DFT results

crystal	symmetry	theory	DOS near EF (about ±0.4 eV) [states/eV per atom]	G_Hill [GPa]	E_VRH [GPa]	energy relative to the composition-weighted average of LaPtGe2 and LaPtSi2 in their Cmcm forms [meV atom⁻¹]	Poisson's ratio (Voigt–Reuss–Hill average)	polycrystalline longitudinal elastic wave velocity vl [km/s]
orthorhombic Ge3La2Pt2Si	Amm2	r²SCAN	0.361	49.97	130.1	25.40	0.302	4.399